DFT results

Calculations on an ordered monolayer of the thiol C12H10S (R-SH → RS* + H*, R = biphenyl-4-yl, H* on a surface anion) on bare m-HfO₂(1̄11) surface with rev-vdW-DF2 (remark: not checked against measurements; a small difference, which magnifies errors; at one density or more, protons moved, so the layer isn't quite the equation's product) yield a differential reaction energy per molecule from 2.29 to 4.58 molecules/nm² (negative = favorable) of -0.8 eV.